DFT results

RhSi (space group Pm-3m) | r2SCAN meta-GGA | energy of formation: -0.5 eV per atom [measured: RhSi (P213): formation enthalpy -0.63312 eV/atom]
SrCaTi2O6 (space group Pbcm) | r2SCAN+rVV10 | energy of formation: -3.5 eV per atom
AcRuH3 (space group Pm-3m) | DFT (PBEsol) | energy of formation: -0.4 eV per atom
monoclinic Hg₂NbF₆ (space group #12), no spin | vdW-DF3-opt2 | energy of formation: -2.5 eV per atom